r²SCAN on r²SCAN+rVV10 geometries run on 0.25 ML O(fcc)/Ir(111)-(2×2), In atom (bonded to 3 Cl, and to 3 Ir of the surface) of intact adsorbed InCl3, coverage = 0.98/nm2 (remark: partly dissociated, with a bond stretched by over 18%) finished: atoms-in-molecules (AIM) charge on In in the ground state = 1.32 e, q_Bader(In) with the core hole (hole charge included) = 1.46 e, Bader electrons gained by the adsorbate upon core-hole creation (overestimates the charge transfer) = 0.86
r2SCAN meta-GGA run on molybdenum phosphide (MoP) in P-6m2, hexagonal, In on the Mo site (In_Mo) finished: Bader charge on In = 0.98 e, local magnetic moment on In = 0 μ_B, relaxation volume = 10.2 Å³, nearest In–P separation = 2.60 Å, nearest In–Mo separation = 3.19 Å
r2SCAN meta-GGA run on vanadium nitride (VN) in P-6m2, hexagonal, In diffusion via vacancies, In substituting for N together with an N vacancy as the initial state, whose lowest-energy solute-vacancy complex places In on an V site (remark: a structure wasn't relaxed in its final electronic state) finished: QTAIM charge of In in the ground-state configuration = 0.61 e, In magnetic moment in the lowest-energy configuration = 0.01 μ_B, ΔV_rel (ground state) = 17.5 Å³, shortest In–N interatomic distance in the most stable configuration = 2.25 Å, shortest In–V interatomic distance in the most stable configuration = 2.58 Å
r2SCAN meta-GGA run on ditungsten carbide (W2C) in P-31m, trigonal, In on the W site (In_W) finished: Bader charge on In = 0.84 e, local magnetic moment on In = 0 μ_B, relaxation volume = 5.0 Å³, nearest In–C separation = 2.25 Å, nearest In–W separation = 2.85 Å